Calculated properties

According to binary-encounter-Bethe (BEB) theory on G0W0 levels//ωB97X-D3(BJ), gaseous CuF(hfac) (name: fluoro(hexafluoroacetylacetonato)copper) (remark: not checked against measurements) has an electron-impact TICS at 100 eV of 21.1 Å², an electron-impact TICS at 200 eV of 19.7 Å², an electron-impact TICS at 500 eV of 13.3 Å² and an electron-impact TICS at 1000 eV of 8.59 Å². According to binary-encounter-Bethe (BEB) theory on G0W0 levels//ωB97X-D3(BJ), gaseous HfEtCl3 (name: trichloro(ethyl)hafnium) (remark: not checked against measurements) has an electron-impact TICS at 100 eV of 19.4 Å², an electron-impact TICS at 200 eV of 15.1 Å², an electron-impact TICS at 500 eV of 8.68 Å² and an electron-impact TICS at 1000 eV of 5.22 Å². At the binary-encounter-Bethe (BEB) theory on G0W0 levels//ωB97X-D3(BJ) level, gaseous CuCl(CO) (name: carbonylchlorocopper) (remark: not checked against measurements) shows an electron-impact TICS at 100 eV of 9.46 Å², an electron-impact TICS at 200 eV of 8.43 Å², an electron-impact TICS at 500 eV of 5.60 Å² and an electron-impact TICS at 1000 eV of 3.61 Å². According to binary-encounter-Bethe (BEB) theory on G0W0 levels//ωB97X-D3(BJ), gaseous HfCl4(py) (name: tetrachloro(pyridine)hafnium) (remark: not checked against measurements) has an electron-impact TICS at 100 eV of 29.6 Å², an electron-impact TICS at 200 eV of 23.1 Å², an electron-impact TICS at 500 eV of 13.4 Å² and an electron-impact TICS at 1000 eV of 8.08 Å².